Simulation summary

According to GAM, a neutral Mg-on-Sc antisite in MgScPd4Sn2 (R-3m) (32-atom cell) has an electronic DOS in a window of about ±0.4 eV centered on the Fermi energy of 0.422 states/eV per atom.

According to DFT-LDA, the point defect V(In)[0] (next to 3 S) in In6Se3S2 (C2/m, no. 12) (supercell size: 33 atoms) (remark: doubtful) has an electronic DOS in a window of about ±0.4 eV centered on the Fermi energy of 0.196 states/eV per atom.

According to r²SCAN-L, the point defect V(Al)[0] in Ag7Al (P4/mmm, no. 123) (supercell size: 32 atoms) has an electronic DOS in a window of about ±0.4 eV centered on the Fermi energy of 0.296 states/eV per atom.

At the r²SCAN-L level, Pt5SnSb (P4/mmm, no. 123) shows an electronic DOS in a window of about ±0.4 eV centered on the Fermi energy of 0.377 states/eV per atom.

At the TM level, the point defect In(Ir) in IrAl3 (P63/mmc, no. 194) (25% In substitution) shows an electronic DOS in a window of about ±0.4 eV centered on the Fermi energy of 0.228 states/eV per atom.

According to HSE12, the point defect Sn(Zn) in Sc4Ru2ZnGa (R-3m, no. 166) (substituted fraction x = 1/4) has an electronic DOS in a window of about ±0.4 eV centered on the Fermi energy of 0.384 states/eV per atom.

At the GGA-PBEsol level, CoAu3Al6 (P3m1, no. 156) shows an electronic DOS in a window of about ±0.4 eV centered on the Fermi energy of 0.247 states/eV per atom.

At the HSE level, Ti5As2S (Pbam, no. 55) shows an electronic DOS in a window of about ±0.4 eV centered on the Fermi energy of 0.429 states/eV per atom.